Computed values

Crystal	Case	Method	Computed HOMO-LUMO energy gap ΔEHL [eV]
ZrTi3Te8	neutral antisite Zr on the Ti sublattice (Zr_{Ti}) in a sheet, 36-atom supercell	hybrid DFT (HSE06)	0.043